Simulation summary

According to r²SCAN, Ga2Rh5As [Pbam] has an optical absorption per unit volume of a small spherical particle in water between 400 and 700 nm of 14 μm²/μm³ and an optical absorption per unit volume of a small spherical particle in water between 700 and 1350 nm of 3.9 μm²/μm³.
According to r²SCAN+rVV10, C24H18CuN2O8 [P-1] has a valence band edge splitting ΔEv between spin channels of 0.04 eV and an opposite-spin conduction band edge above the CBM of 0.29 eV.
At the r²SCAN level, Zn2Ni3Ge [Cmmm] shows an imaginary part of the interband dielectric function at 0.5 eV of 48, an imaginary part of the interband dielectric function at 0.75 eV of 18, an imaginary part of the interband dielectric function at 1 eV of 11, an imaginary part of the interband dielectric function at 1.25 eV of 11, an imaginary part of the interband dielectric function at 1.5 eV of 11 and an imaginary part of the interband dielectric function at 2 eV of 11.
According to r²SCAN, ZrLaAsO [P4/nmm] has an energy width ΔE of the hyperbolic window of 1.00 eV and a mean imaginary dielectric constant ε₂ due to interband transitions at wavelengths of 800 to 2500 nm of 3.0.